Task: estimate the r2SCAN+SOC result for Mo2C(010) [Pnnm] (5.2 Å thick film).
Answer: density of states within about 0.2 eV of the Fermi level 0.846 states/eV per atom

Task: estimate the PBEsol result for MoFe2Al(110) [Fm-3m] (6.1 Å thick film) (remark: not the ground state).
Answer: density of states within about 0.2 eV of the Fermi level 0.972 states/eV per atom and largest spin moment on one atom 0.000 μB

Q: What does HISS give for a (001) film of Ca3InGa (about 8 Å thick ({110} on the underlying tetragonal axes), with Ba for the outermost Ca)?
A: The density of states within about 0.2 eV of the Fermi level is 0.673 states/eV per atom.

Q: What does SG4 give for the (100) surface of Pt2GeBi [Pbcm] (7.8 Å film)?
A: The density of states within about 0.2 eV of the Fermi level is 0.553 states/eV per atom.

Task: estimate the MGGAC result for RuRh5Al6(001) [Immm] (18.9 Å thick film).
Answer: density of states within about 0.2 eV of the Fermi level 0.260 states/eV per atom

Q: What does LDA give for the (11-20) surface of CrMoCN [P3m1] (7.0 Å film)?
A: The density of states within about 0.2 eV of the Fermi level is 0.539 states/eV per atom.

Task: estimate the SG4 result for Ti(10-11) [P6/mmm] (20.5 Å thick film).
Answer: density of states within about 0.2 eV of the Fermi level 1.229 states/eV per atom

Q: What does optB86b-vdW give for Ti2NbRu6Al3(10-10) [P-3m1] (11.1 Å thick film)?
A: The density of states within about 0.2 eV of the Fermi level is 0.471 states/eV per atom.

Q: What does HSE06 give for Cu2Sn3(0001) [R-3c] (5.2 Å thick film)?
A: The density of states within about 0.2 eV of the Fermi level is 0.339 states/eV per atom.

Q: What does LDA give for a (100)-oriented film of RhAs (thickness ~11 Å, Zr replacing the outermost As atoms)?
A: The density of states within about 0.2 eV of the Fermi level is 0.419 states/eV per atom.

Task: estimate the BEEF-vdW result for Mg5Sb [Cmmm].
Answer: density of states within about 0.2 eV of the Fermi level 0.409 states/eV per atom

Task: estimate the r2SCAN+rVV10 result for AuCu2Zn [I-4m2].
Answer: density of states within about 0.2 eV of the Fermi level 0.278 states/eV per atom and mean Fermi velocity 11.68 10⁵ m/s

Q: What does PBEsol give for ZrTe2(010) [C2/m] (7.7 Å thick film)?
A: The density of states within about 0.2 eV of the Fermi level is 0.596 states/eV per atom.

Q: What does r2SCAN+SOC give for La2Cu6P3(10-10) [P-62m] (12.4 Å thick film) (remark: doubtful)?
A: The density of states within about 0.2 eV of the Fermi level is 0.353 states/eV per atom.

Task: estimate the PBEsol result for a (0001) film of Co (about 15 Å thick).
Answer: density of states within about 0.2 eV of the Fermi level 1.022 states/eV per atom, spin polarisation near the Fermi level -69.95 % and largest spin moment on one atom 1.912 μB

Q: What does r2SCAN+D3(BJ) give for a 2D sheet of Hf3SnSe6Te2 [Cm] (1-layer-thick film)?
A: The density of states within about 0.2 eV of the Fermi level is 0.129 states/eV per atom.

Task: estimate the r2SCAN+SOC result for BaMgAuGa2(100) [Imm2] (4.5 Å thick film).
Answer: density of states within about 0.2 eV of the Fermi level 0.445 states/eV per atom

Q: What does LDA give for TiAu2Zn2(110) [Cmcm] (8.2 Å thick film)?
A: The density of states within about 0.2 eV of the Fermi level is 0.735 states/eV per atom.

Task: estimate the HSE06 result for TaPt2Se3Te3(010) [Cm] (3.8 Å thick film).
Answer: density of states within about 0.2 eV of the Fermi level 0.544 states/eV per atom

Q: What does HISS give for the (001) surface of Zr6N2O [Pnnm] (9.7 Å film)?
A: The density of states within about 0.2 eV of the Fermi level is 0.503 states/eV per atom.

Task: estimate the r2SCAN result for a (110)-oriented film of NbMo (thickness ~9 Å, Ta replacing the outermost Nb atoms).
Answer: density of states within about 0.2 eV of the Fermi level 0.871 states/eV per atom

Task: estimate the r2SCAN result for Mn5Ir(10-10) [P-62m] (7.6 Å thick film).
Answer: density of states within about 0.2 eV of the Fermi level 1.196 states/eV per atom

Q: What does vdW-DF-C09 give for Ta3WC3(11-20) [R3m] (6.1 Å thick film)?
A: The density of states within about 0.2 eV of the Fermi level is 0.666 states/eV per atom.

Q: What does PBEsol give for the (100) surface of La2Rh2Au [P4/mbm] (7.4 Å film)?
A: The density of states within about 0.2 eV of the Fermi level is 0.621 states/eV per atom.

Task: estimate the MS-PBEl result for Ti3Mo2Pt(010) [Cmmm] (13.2 Å thick film).
Answer: density of states within about 0.2 eV of the Fermi level 1.031 states/eV per atom

Task: estimate the PBEsol result for Sr3RhIn3Sn2 [P-62m].
Answer: density of states within about 0.2 eV of the Fermi level 0.643 states/eV per atom

Task: estimate the PBEsol result for LaYNiCu(110) [F-43m] (9.8 Å thick film).
Answer: density of states within about 0.2 eV of the Fermi level 0.875 states/eV per atom

Task: estimate the LDA result for AgAl3(110) [P4/nmm] (10.2 Å thick film).
Answer: density of states within about 0.2 eV of the Fermi level 0.483 states/eV per atom

Task: estimate the TASK result for ScNiP(001) [Pnma] (7.0 Å thick film).
Answer: density of states within about 0.2 eV of the Fermi level 0.583 states/eV per atom

Q: What does LDA give for Ti2Rh3(001) [I4/mmm] (22.4 Å thick film)?
A: The density of states within about 0.2 eV of the Fermi level is 0.700 states/eV per atom.

Q: What does LDA give for the (10-10) surface of MgIn2P2 [P63/mmc] (13.6 Å film)?
A: The density of states within about 0.2 eV of the Fermi level is 0.422 states/eV per atom.

Q: What does SCAN+rVV10 give for Sc4ZrAg5 [P4/mmm]?
A: The density of states within about 0.2 eV of the Fermi level is 0.836 states/eV per atom.